ordered Ta0.5Nb0.5VO5 [#38] was studied in N12, where its mean electronic relative permittivity equals 5.332 and its long-wavelength refractive index (mean over directions) equals 2.309.